## columbium in #229, freestanding 0.7-nm-thick (110)-oriented thin film, 3 atomic layers thick, top surface covered by an ordered oxygen overlayer at 6.4 atoms nm⁻²
PBEsol on rescaled r²SCAN geometries results
Fermi-level DOS normalized per conductor atom: 1.37 states/(eV atom)

## polar orthorhombic (Pca21) ZrO₂ with Al on 3.12% of the cation sites and Cl on 1.56% of the anion sites, zero external stress, one Zr₃₁AlO₆₃Cl SQS supercell, one domain, index 1 for the long axis and 3 for the polar axis, pointing along P relative to fluorite
DFT (LDA) results
remark: not checked against measurements
stiffness tensor element c11: 374 GPa
stiffness tensor element c22: 384 GPa
stiffness tensor element c33: 368 GPa
stiffness tensor element c23: 129 GPa
stiffness tensor element c13: 117 GPa
stiffness tensor element c12: 153 GPa

## gas-phase abstraction Ru(MeCp)2 + CH3 → Ru(cyclo[C(CH2)CHCHCHCH])(MeCp) + CH4
ωB97M-V//ωB97X-D3(BJ) results
remark: this method missed its lab check on transition metals' reaction enthalpies
molar reaction enthalpy ΔrH at T = 298 K: -48.6 kJ mol⁻¹
ΔrG(100 °C, 1 bar): -48.2 kJ mol⁻¹
ΔrG(200 °C, 1 bar): -48.0 kJ mol⁻¹
ΔrG(300 °C, 1 bar): -47.7 kJ mol⁻¹
ΔrG(400 °C, 1 bar): -47.4 kJ mol⁻¹

## monoclinic HfO₂ with a fluorinated (001) face carrying bridging fluorine at an areal density of 7.6 nm⁻², surface Hf atom (bonded to 4 O and 2 F, and to Cl of the adsorbate; 1.1 Å below the adsorbate-free surface's top heavy atom) beside reacted SiCl4 (split into Cl3Si (on Hf and O) and Cl (on Hf)), areal coverage of 0.95 per square nanometer
PBEsol ΔSCF on r²SCAN+rVV10 geometries results
remark: its lab check passed, but had no case like this; one of several forms of this termination; the surface is metastable, as it has a lower form; its calibration, in a metal, may not carry over; other products may be lower; less sure for a transition metal in a compound
Hf 4f7/2 core-level binding energy (CLBE, from the surface's pre-adsorption vacuum level, aligned to one measured peak): 22.25 eV

## 4H-carborundum, complex of scandium at the silicon position and vanadium at the silicon position, 4H polytype, charge -1, spin 1/2, on the quasi-cubic site of Si and the quasi-cubic site of Si, about C1 symmetry, nucleus: V with 4 C at 1.88 to 2.00 Å, part of the defect and with the most spin
DFT-HSE06 results
spin-up minus spin-down electron count in the atom's Voronoi cell: 1.024 electrons
l = 0 projected spin population in the atom's PAW sphere: 0.009 electrons
PAW-sphere p spin population of the atom: 0.001 electrons
d-projected spin magnetization within the atom's PAW sphere: 0.997 electrons

## indium adatom on platinum (100)
r²SCAN+rVV10 results
distance to the closest Pt atom at the energetically most favorable site: 2.68 Å
vertical distance above the outermost atom of the clean surface, at the minimum-energy site: 1.81 Å
Bader charge at the most stable site: 0.74 e
unsigned Hirshfeld spin moment of the adatom in its ground-state adsorption site: 0.00 μ_B

## divanadium nitride in #162, interstitial gallium diffusion
DFT-r2SCAN results
remark: not checked against measurements
Em in the (001) plane: 1.90 eV
Em (3D): 2.77 eV
solution energy at the highest saddle point, relative to bulk Ga: 6.88 eV

## hafnon (hafnium(IV) silicate), silicon–titanium defect pair (Si(Hf)–Ti(Hf)), charge -1, spin 1/2, about Cs symmetry, nucleus: Si with 4 O at 1.62 to 1.63 Å, 3.41 Å from the atom with the most spin
PBEsol on HSE06 geometries results
remark: the isotropic part lacks core polarization
²⁹Si a_iso: -9.79 MHz
A_dip(²⁹Si) (A∥ = A_iso + 2A_dip): -0.80 MHz